Bi3S6Sb (Cmc21) / WC / theoretical band-gap energy 1.23 eV
CFeGe2MnSc2 (010) surface (Cm), d_slab = 5.5 Å / HSE / theoretical band-gap energy 0.00 eV
Pd4PtRh, film with its surfaces parallel to the (001) planes, ≈13-Å-thick layer with the outermost Pd substituted by Cu, indices in the ordered crystal's lattice basis / HSE / theoretical band-gap energy 0.00 eV
CoRhTi4 (P4/mmm) / SOGGA11 / theoretical band-gap energy 0.00 eV
marshite (copper iodide), (110) surface plane, d_slab = 6.3 Å / HSE / theoretical band-gap energy 2.11 eV; vs experiment: bulk CuI (F-43m): band gap = 3.1 eV (approximate value)
PtI2Br (C2/c) / B1WC / theoretical band-gap energy 1.08 eV
Al3LaO6 (001) surface (C2/c), d_slab = 5.4 Å / PBEsol+D3(BJ) / theoretical band-gap energy 3.84 eV
Fe2Ge2Y (100) surface (I4/mmm), d_slab = 3.9 Å / HSE / theoretical band-gap energy 0.00 eV; vs experiment: bulk Fe2Ge2Y (ThCr2Si2 type, I4/mmm): band gap = 0 eV (a metal, no gap)